- AuGe2Se2 in C2/m, No. 12: r2SCAN+rVV10 absorption cross section per particle volume (C_abs/V) for a small sphere immersed in water, 400 to 700 nm 10 μm²/μm³, absorption cross section per particle volume (C_abs/V) for a small sphere immersed in water, 700 to 1350 nm 3.8 μm²/μm³
- Ba4As2S in I-42d, No. 122: r2SCAN+rVV10 band-gap shift per unit pressure -50.2 meV/GPa, calculated change in band gap per unit volumetric strain 1.74 eV, calculated volume deformation potential of the minimum direct band gap 1.53 eV, bulk modulus 34.7 GPa
- Fe5Pt4 in I4/mmm, No. 139: r²SCAN net magnetization 1.88 μB/atom
- Ca2NiSn2 in C2/m: r²SCAN closest Ni–Sn contact distance 2.56 Å, closest Ca–Sn contact distance 3.16 Å
- Y5CuS4 in C2/m, No. 12: r²SCAN lightness in the CIE L*a*b* color space 75, CIELAB a* (+ red, − green) 0.00, CIELAB b* 23, C*ab 23
- In2CrWO8 in Cmmm, No. 65: r2SCAN+SOC orbital moment of Cr with magnetisation in the [1 0.01 0] direction -0.052 μB, orbital moment of Cr for c-axis magnetisation -0.024 μB
- LiInTeSe in I212121: r2SCAN+rVV10 electron density-of-states effective mass 0.25 m0, conduction band effective density of states Nc at room temperature 3.1e+18 cm^-3, splitting between the lowest and second-lowest conduction bands 0.95 eV, mh* 0.85 m0, density of states effective mass of holes 2.6 m0, NV (300 K) 1e+20 cm^-3
- NZP-type KHf2(PO4)3: r²SCAN mean atomic volume 14.6 Å3/atom
- Sr2EuCu2NbO8 in I4/mcm, No. 140: r²SCAN calculated smallest valence-to-conduction band separation at the same k-point 0.31 eV
- B3N3Cl6 in R3, No. 146: r2SCAN+rVV10 energy above hull (E_hull) 309 meV per atom, cohesive energy per atom 4.15 eV atom⁻¹, density ρ 2.19 g/cm^3
- Rb3ICl2 in P-3m1: r2SCAN+rVV10 absolute value of eQV_zz/h at the chlorine nucleus 1.09 MHz, highest zero-field quadrupole resonance frequency of the Cl nuclei 0.544 MHz
- SrNi4Si6 in I-42m, No. 121: r²SCAN Re(ε) at 633 nm 13, imaginary part of the dielectric constant at a wavelength of 633 nm 16
- Na2ZnMnO4 in P2/m, No. 10: r2SCAN+U electron effective mass 1.90 m0
- MgZr3P4 in P2/c, No. 13: r²SCAN E_form -1.32 eV atom⁻¹
- barium pyroborate (Ba2B2O5) in P21/c, No. 14: r2SCAN shifted to the HSE06 gap long-wavelength refractive index 1.67, high-frequency dielectric constant ε∞ 2.78, index of refraction n for 589 nm light 1.68, static electronic birefringence 0.043, optical anisotropy Δn (589 nm) 0.046, Abbe value 56
- PrPdCd in P-62m, No. 189: r²SCAN principal component of the electric field gradient at the cadmium site -1.71 ×10²¹ V/m², η of the EFG at Cd 0.59